Calculated properties

Formula & Space group & Case & Functional & Remark & Defect formation energy [eV] \\
\hline
AsNbO4 & Pc & neutral oxygen vacancy defect (Vac_O) (site 2 of 4), pure-element reservoirs, 24-atom supercell & PBEsol & - & 4.47 \\
Zr5Si4 & P63/mcm & neutral zirconium vacancy defect (Vac_Zr) (7-fold site), silicon-rich, 36 atoms/cell & LDA & doubtful: it includes the strain energy of another functional's geometry & 2.67 \\
CaCuO2 & P4/mmm & neutral O interstitial, 32-atom cell, from the pure elements & LDA & doubtful: it includes the strain energy of another functional's geometry & 0.18 \\
Cu3Pd3Pt & R-3 & neutral palladium vacancy defect (Vac_Pd), pure-element reservoirs, 28-atom supercell & MACE-MPA-0 (machine-learned potential) & - & 1.31 \\
ZnPtRhNb & I-4m2 & neutral rhodium on the zinc site (Rh_Zn), pure-element reservoirs, 32-atom supercell & r²SCAN & - & -0.22 \\
CrMoW2N4 & P-6m2 & neutral carbon interstitial (C_i), pure-element reservoirs, 32-atom supercell & r²SCAN & doubtful & 3.73 \\
SrScCuTe3 & P21/m & neutral Sr vacancy, 24-atom cell, from the pure elements & r²SCAN & - & 4.41 \\
Sr2Ir4GeSb3 & P-4m2 & neutral Ge-on-Ir antisite (site 3 of 3), 30-atom cell, from the pure elements & r²SCAN & - & 1.17 \\
NiYB4 & I4/mmm & neutral nickel vacancy defect (Vac_Ni), pure-element reservoirs, 24-atom supercell & r²SCAN & - & 2.76 \\
Co9WNb2 & P4/mmm & neutral tungsten vacancy defect (Vac_W), pure-element reservoirs, 48-atom supercell & HSE06 & doubtful: it includes the strain energy of another functional's geometry & 2.80 \\
AlWBa2O6 & I4/mmm & neutral oxygen vacancy defect (Vac_O), pure-element reservoirs, 30-atom supercell & PBEsol & - & 6.14 \\
CdCaPH & P63mc & neutral phosphorus vacancy defect (Vac_P), pure-element reservoirs, 32-atom supercell & HSE06 & doubtful: it includes the strain energy of another functional's geometry & 2.64 \\
Ti3Pt5 & P4/mmm & neutral Pt vacancy (next to 2 Pt and 8 Ti), 32-atom cell, Pt-rich & TM & doubtful: it includes the strain energy of another functional's geometry & 2.85 \\
SnIr4Sr2Sb3 & P-4m2 & neutral antimony vacancy defect (Vac_Sb) (4-fold site), pure-element reservoirs, 30-atom supercell & MACE-MPA-0 (machine-learned potential) & - & 2.38 \\
PtLa & Cmcm & neutral lanthanum vacancy defect (Vac_La), lanthanum-rich, 24 atoms/cell & OFR2 & doubtful: it includes the strain energy of another functional's geometry & 3.59 \\
Co2NiCuAl4 & Amm2 & neutral Cu vacancy, 32-atom cell, from the pure elements & LDA & doubtful: it includes the strain energy of another functional's geometry & 0.33 \\
Ta3Ru4Cu & Pmmm & neutral Ru vacancy (next to 6 Ru and 8 Ta), 32-atom cell, from the pure elements & PET-OMAD-S (machine-learned potential) & - & 2.06 \\
ordered ZnS0.75Te0.25 & Amm2 & neutral tellurium on the sulfur site (Te_S) (site 2 of 2), pure-element reservoirs, 32-atom supercell & r²SCAN & - & 0.94 \\
Ba3As2P & P-62m & neutral H interstitial, 36-atom cell, from the pure elements & r²SCAN & - & 0.65 \\
Y3Te2S2 & P-1 & neutral yttrium vacancy defect (Vac_Y) (next to 3 S and 3 Te), pure-element reservoirs, 35-atom supercell & HSE06 & doubtful: it includes the strain energy of another functional's geometry & 2.83 \\
Ag2Sr3 & R-3 & neutral silver vacancy defect (Vac_Ag), silver-rich, 30 atoms/cell & HSE06 & doubtful: it includes the strain energy of another functional's geometry & 0.71 \\
Cd7S4Se2Te & R3m & neutral selenium vacancy defect (Vac_Se) (site 2 of 2), pure-element reservoirs, 42-atom supercell & LDA & doubtful: it includes the strain energy of another functional's geometry & 3.13 \\
Ga7Fe5Zr & C2 & neutral gallium vacancy defect (Vac_Ga) (next to 4 Fe and 6 Ga), pure-element reservoirs, 26-atom supercell & r2SCAN+rVV10 & doubtful: it includes the strain energy of another functional's geometry & 1.46 \\
Zn8Sc3Y & P3m1 & neutral yttrium on the zinc site (Y_Zn) (site 4 of 4), pure-element reservoirs, 36-atom supercell & PET-OMat-S (machine-learned potential) & - & 1.17 \\